[DFT (r2SCAN)] NiAs-type SnCu (P63/mmc), (10-10) surface, 3.6 Å film: electron work function = 4.41 eV
[DFT-LDA] CoPd(100) surface (Pmmn), t_film = 5.3 Å: electron work function = 4.70 eV
[PBEsol+D3(BJ)] Sb₂Se₂Te (R3m), 2D sheet, 3-layer (remark: doubtful): electron work function = 5.56 eV
[DFT (PBEsol)] anti-CdI2-type tantalum hemicarbide(101̄0) surface, t_film = 10.7 Å: electron work function = 3.70 eV
[r2SCAN+D3(BJ)] hafnium pentatelluride (Cmcm), 2D sheet, 1L: electron work function = 4.36 eV
[MS2] ordered AlTe₀.₅Se₀.₁₂₅S₀.₃₇₅, neutral missing Al atom (VAl) (site 3 of 4) in a sheet, 32-atom supercell (remark: doubtful): electron work function = 4.96 eV
[DFT (PBEsol)] PtSnTe₄(100) surface (C2/m), t_film = 21.9 Å: electron work function = 4.57 eV
[DFT (PBE)] Ga₃Nb(100) surface (I4/mmm), t_film = 3.8 Å: electron work function = 3.72 eV